First-principles data

According to r2SCAN+rVV10, PbFCl-type CaHBr (orbitals: Br Ca H) has a Br s-projected share of the lowest unoccupied states of the isolated monolayer of 0.0 %, a monolayer CBM Br(p) fraction of 0.0 %, a Ca s-projected share of the lowest unoccupied states of the isolated monolayer of 0.0 %, a proportion of calcium d states at the conduction-band edge of an isolated monolayer of 94 % and a H s-projected share of the lowest unoccupied states of the isolated monolayer of 0.0 %.